Computed values

dinickel nitride in Pnnm, No. 58 by DFT (PBEsol) -> density of states within about 0.4 eV of the Fermi energy 0.937 states/eV per atom
Fe$_6$RuIr in P$\bar{6}$m2, No. 187, 1/1 SL by SevenNet-0 (machine-learned potential) -> bulk elastic modulus 151 GPa